Calculated properties

InAlN₂ [No. 6], Si_N defect (site 3 of 8), 1-in-16 replacement by DFT (r2SCAN) -> total magnetic moment per cell 0.998 μB, maximum atom-resolved spin moment 0.206 μB
Rb2SeCl6 [Fm-3m], neutral Rb interstitial, 36-atom cell by mBEEF (remark: doubtful: a missing or small moment may come from starting with too little spin, or none) -> total magnetic moment per cell 0.002 μB, maximum atom-resolved spin moment 0.001 μB